First-principles data

compound	system	theory	remark	segregation energy from a substitutional site in bulk TiSi2 (negative if bound) [eV]
phosphorus substituted for silicon at the (131) twin boundary in C54-structured TiSi₂	substituting on the most compressed Si site, one solute atom per 0.73 nm², with a the shortest axis and c the longest	r2SCAN	not checked against measurements	0.04